Calculations on a C atom (bonded to 4 Si at 1.79 to 1.86 Å; 2.8 Å from the defect's centre; 1.6 Å into the 4H-SiC from the interface at the Si face (0001) of 4H-SiC) at interstitial H (charge 0; spin moment 1 μB; 1.2 Å into the amorphous SiO2 from the interface at the Si face (0001) of 4H-SiC) in a stack of SiO$_{2}$ on the {0001} faces of 4H-SiC with r2SCAN ΔSCF on HSE06 geometries (remark: atoms' shifts narrowly missed their lab check; one small model of the interface; the mean of any spin-split line) yield a C 1s binding energy shift with respect to the same atom without the defect of 0.62 eV.

Calculations on the gas-phase protolysis Ru(C2H5)Cp(CO)2 + PH3 → Ru(C2H5)(PH2)(CO)2 + CpH with ωB97X-D3(BJ) yield a Ru-P distance (new bond, first product) of 2.30 Å, a Mayer bond order (MBO) of the newly formed Ru–P bond in the first product of 1.18, a Hirshfeld partial charge on the Ru atom of the first product of 0.28 e, a d(H–C) of the new bond in the second product of 1.11 Å and a Mayer bond order of the new H-C bond in the second product of 0.92.

With DFT (r2SCAN), we obtain for O interface diffusion at the Ru(0001) ∥ TiN(111) CSL interface (N termination) (matched at 16:13 surface cells, rotated by 13.9°, TiN strained by 0.3% and 0.3%) (remark: this method missed its lab check; an idealized interface; some host atoms leave their sites in the lowest form) an interstitial oxygen energy relative to the most stable oxygen state there of 0.86 eV.

Calculations on randomly placed Ni atoms on Al sites in Ni3Al (Pm-3m) (5.8 per 100 lattice sites, or 23% of the Al sites, begun with parallel moments) with r2SCAN on PBEsol geometries (remark: any ferromagnetism of this host is weak, and may not be real; this functional tends to overestimate metals' moments) yield an average magnitude of the atomic magnetic moments of 0.37 μ_B and a largest local magnetic moment magnitude of 0.89 μ_B.

With r2SCAN+rVV10, we obtain for the band of the symmetric C-H stretch of CH3 bonded to N (one mode per cell) at the reacting site after the step SiMe3(NMe2) → SiMe3* + NMe2* on pristine hexagonal La$_{2}$O$_{3}$(0001) (1.2 nm² cell) (remark: the product may have lower forms) an average length of the stretching bonds of 1.104 Å and a Cartesian force constant of the bonded pair projected onto the bond axis of 26.5 eV/Å².

With hybrid DFT (HSE06), we obtain for Ca on Al's site next to Sc on Al's site in wurtzite AlN (P63mc) (charge 0, spin 1/2, about C1 symmetry, nucleus: Al with 4 N at 1.86 to 1.90 Å, 1.9 Å from the atom with the most spin) (remark: the isotropic part lacks core polarization) a principal ²⁷Al hyperfine coupling of smallest magnitude of -25.8 MHz, an aluminum-27 A-tensor principal value ranked second by magnitude of -27.9 MHz and a largest-magnitude principal value of the ²⁷Al hyperfine tensor of -28.7 MHz.

Calculations on Se_Si at the perfect screw dislocation in cubic Si (Fd$\bar{3}$m, #227) (Burgers vector 1/2⟨110⟩, line along ⟨110⟩, core structure: glide set, reconstructed with a double period, one defect per 15.4 Å of line) with HSE06 on r2SCAN geometries (remark: not checked against measurements) yield a ground-state charge of the core-segregated defect with E$_{F}$ at the middle of the band gap of 1 e, a thermodynamically stable defect charge state in bulk, midgap Fermi level of 1 e, a (+1/0) transition level above the bulk valence band maximum for the defect at the dislocation core of 0.61 eV, a +2/+1 charge-state transition energy in the bulk crystal, away from the dislocation, referenced to the bulk valence band edge of 0.56 eV and a +1/0 charge-state transition energy in the bulk crystal, away from the dislocation, referenced to the bulk valence band edge of 0.92 eV.

With RPBE//r2SCAN+rVV10, we obtain for the reaction O-Ni(iPr-amd)* + H2O + H2O → O-Ni(OH)* + HiPr-amd + H2O (co-reactant's ligand exchange; following O-H* + Ni(iPr-amd)2 → O-Ni(iPr-amd)* + HiPr-amd; the grafted Ni is bonded to one O and one OH of the surface; iPr-amd = N,N'-diisopropylacetamidinato) on alpha-cristobalite SiO$_{2}$ (101) surface, single silanol coverage 4.9 /nm² (1.63 nm² cell) (remark: not checked against measurements; the reference surface isn't in its lowest form; the reference surface relaxed to a lower form) an E$_{coads}$ of both molecules before reaction, negative = bound of -0.94 eV, a ΔE$_{rxn}$ from the separated reactants to the separated products of -0.23 eV, a reaction energy to the adsorbed product state, referenced to the separated reactants, before desorption of -0.78 eV and a total desorption energy of the two gaseous products of 0.56 eV.

With ωB97X-D3(BJ), we obtain for the transition state of the gas-phase protolysis IrF6 + CH3SH → Ir(CH3S)F5 + HF (quartet path, step 2 of 2) an Ir–F distance (bond broken in the reaction) of 2.25 Å, an Ir-F Mayer bond order (bond broken by the reaction) of 0.28, a H–S distance (bond broken in the reaction) of 3.81 Å, a H-S Mayer bond order (bond broken by the reaction) of 0.00, an Ir–S separation for the bond created by the reaction of 3.32 Å and a Mayer bond order of the new Ir–S bond made by the reaction of 0.21.

Calculations on F on the O site neighboring Nb on the Hf site in monoclinic HfO$_{2}$ (charge +1, spin 1/2, on the O site with 3 Hf at a mean 2.08 Å, about C1 symmetry) with DD-PBE0 on HSE06 geometries yield a net spin magnetization summed over all F sites of 0.03 electrons, a net spin magnetization summed over all Hf sites of 0.02 electrons, a net spin magnetization summed over all Nb sites of 0.78 electrons and a net spin magnetization summed over all O sites of 0.16 electrons.

With hybrid DFT (HSE06), we obtain for Co on the Ga site in beta-Ga$_{2}$O$_{3}$ (on the Ga site with 6 O neighbours at a mean 2.00 Å, net spin 0 μB at charge 0 and 1 μB at charge -1, in a metastable form at charge -1) (remark: the spin is unsure; a lower electronic state was found; such values missed their lab check) an energy released on relaxing charge state 0 from the equilibrium geometry of charge state -1 to its own of 1.37 eV, a Huang–Rhys factor for lattice relaxation after the charge-state change -1 → 0, evaluated in charge state 0 of 24, an effective vibrational quantum ħΩ at charge 0 along the generalized coordinate Q between charge states 0 and -1 of 53 meV, an energy released on relaxing charge state -1 from the equilibrium geometry of charge state 0 to its own of 1.33 eV, a Huang–Rhys factor for lattice relaxation after the charge-state change 0 → -1, evaluated in charge state -1 of 26 and an effective vibrational quantum ħΩ at charge -1 along the generalized coordinate Q between charge states 0 and -1 of 46 meV.

Calculations on an Al atom (in CH3Al; bonded to C, and to 4 Ta of the surface) of the adsorbed product of the step AlMe2* → AlMe* + Me* (earlier: AlMe3 monomer dissociates at its bond to Me) on bare Ta(110) (coverage 0.81 per nm²) with r2SCAN+rVV10 (remark: the product may have lower forms) yield an aluminum–carbon bond length of 1.96 Å, a length of the shortest bond from aluminum to surface tantalum of 2.68 Å, a longest Al–Ta(surf) bond length of 3.24 Å and a height relative to the topmost heavy atom of the surface before adsorption of 2.2 Å.

Calculations on wz-GaN:Zn,Zr with 8.33% Zn and 8.33% Zr as percentages of all cation sites ((0001) film at +2% biaxial strain, one quasi-random Ga40Zn4Zr4N48 cell) with DFT (PBEsol) (remark: not checked against measurements) yield a clamped static relative permittivity perpendicular to the c axis of 11.71 and a static dielectric constant parallel to c at constant strain, ε$_{∥}$^S of 14.77.

With HSE06-D3(BJ)//r2SCAN+rVV10, we obtain for the etch step SF4(g) → F (on 1 Ni) + SF3 (on 2 Ni and 1 O), with the surface's Ni-O parted (SF4 breaking its S-F bond) on NiO (100) surface, no adsorbates (1.38 nm² cell) (remark: not checked against measurements; no Hubbard U) a ΔE from the separated reactants to the product of -0.45 eV.

With r2SCAN+rVV10, we obtain for a Cl atom (in BCl2; bonded to B, and to Si of the surface) of reacted BCl3 (split into BCl2 (on C and Si) and Cl (on Si)) on bare 4H-SiC(11-20) (coverage 0.93 per nm²) (remark: other products may be lower) a chlorine–boron bond length of 1.84 Å, a r(Cl_ads–Si_surf) of 2.33 Å and a height relative to the topmost heavy atom of the surface before adsorption of 1.8 Å.

Calculations on oxygen interstitial close to the amorphous SiO$_{2}$/amorphous InGaZnO$_{4}$ interface (3.7 Å into the amorphous InGaZnO4 from interface 1, bonded to 1 O at charge +2, bonded to 2 Ga + 1 In at charge -2) with DFT (r2SCAN) (remark: one site in one model; one charge is only metastable; the glass itself may hold the carrier; includes a wider rearrangement of the stack; not converged with the cell's size; its depth differs with its charge; the same calculation in HSE06 missed its lab check) yield a (+2/+1) charge transition level above the a-InGaZnO$_{4}$ VBM of -0.46 eV.